{"formula": "monoclinic HfO₂", "sg": "P2₁/c", "case": "Lu_Hf-Lu_Hf complex, charge -1, spin 1/2, about C1 symmetry, nucleus: Hf with 7 O at 2.05 to 2.21 Å, 2.1 Å from the atom with the most spin", "xc": "HSE06", "remark": "this charge is never the stable one; the isotropic part lacks core polarization", "¹⁷⁷Hf Fermi contact hyperfine interaction [MHz]": -21.2, "dipolar ¹⁷⁷Hf hyperfine coupling constant T (A∥ = a_iso + 2T) [MHz]": -0.81}
{"formula": "ordered Hf₀.₅Zr₀.₅O₂", "sg": "Pc", "case": "Sc_Hf-Sc_Hf complex, polar orthorhombic phase, Hf and Zr in alternate (001) planes, charge -1, spin 1/2, about C1 symmetry, nucleus: Hf with 7 O at 2.03 to 2.28 Å, 4.67 Å from the atom with the most spin", "xc": "DD-PBE0 on HSE06 geometries", "remark": "this charge is never the stable one; the isotropic part lacks core polarization", "¹⁷⁷Hf Fermi contact hyperfine interaction [MHz]": 4.82, "dipolar ¹⁷⁷Hf hyperfine coupling constant T (A∥ = a_iso + 2T) [MHz]": 1.16}